DFT results

1. W2MoS6 (Cm, No. 8), two-dimensional crystal, layer number N = 1: PBE+D3(BJ) energy of formation -0.9 eV per atom
2. InAlGa2O6 (Cm, No. 8): MACE-MPA-0 (machine-learned potential) shear modulus (Hill average) 63.13 GPa, Young's modulus (Hill average) 164.7 GPa, highest zone-centre vibration of the computed cell 693.2 cm⁻¹, energy of mixing from InGa3O6 and InAl3O6 in the Cm structure 5.569 meV/atom, Poisson's ratio (Hill average) 0.305, longitudinal speed of sound in a polycrystal 6.407 km/s